Calculated properties

CsRbAlInO4 (space group P2/m, #10)
functional: r2SCAN meta-GGA
E_f: -1.94 eV/atom